First-principles data

When the (112) surface of Cu2BeSnTe4 (I-42m) is calculated with the study of adsorption in HSE06 (starting from r2SCAN+rVV10's structures), the adsorption energy of S by HSE06 is 0.39 eV. We ran the study of adsorption in HSE06 (starting from r2SCAN+rVV10's structures) on the (010) surface of ScInTe3 (Cmc21) and found that its adsorption energy of S by HSE06 is 1.30 eV. When La3InTe6 (010) (Pnnm) is calculated with the study of adsorption in HSE06 (starting from r2SCAN+rVV10's structures), the adsorption energy of S by HSE06 is -0.84 eV. We ran the study of adsorption in HSE06 (starting from r2SCAN's structures) on the (110) surface of AgZnGaTe3 (C2221) and found that its adsorption energy of S by HSE06 is 0.79 eV. We ran the study of adsorption in HSE06 (starting from r2SCAN+rVV10's structures) on Zn3BeTe4 (100) (P-43m) and found that its adsorption energy of S by HSE06 is 0.58 eV. We ran the study of adsorption in HSE06 (starting from r2SCAN+rVV10's structures) on Tl3AsSe3 (11-20) (R3m) and found that its adsorption energy of S by HSE06 is 0.31 eV. When La2Pd2In (001) (P4/mbm) is calculated with the study of adsorption in HSE06 (starting from r2SCAN's structures), the adsorption energy of S by HSE06 is -3.528 eV. When stannite Cu2ZnGeS4 (001) is calculated with the study of adsorption in HSE06 (starting from r2SCAN's structures), the adsorption energy of S by HSE06 is 1.30 eV. We ran the study of adsorption in HSE06 (starting from r2SCAN's structures) on Pd8SbAs2 (100) (C2/m) and found that its adsorption energy of S by HSE06 is -0.612 eV. When eta2-CuAl (010) is calculated with the study of adsorption in HSE06 (starting from r2SCAN's structures), the adsorption energy of S by HSE06 is -1.613 eV. We ran the study of adsorption in HSE06 (starting from r2SCAN's structures) on hexagonal Pd2Ge (11-21) (remark: on one of two sides that nearly tie) and found that its adsorption energy of S by HSE06 is -0.798 eV and its adsorption energy of H less that of S by HSE06 is 0.27 eV. We ran the study of adsorption in HSE06 (starting from r2SCAN+rVV10's structures) on Sc10Se19 (001) (P42/n) and found that its adsorption energy of S by HSE06 is -0.42 eV.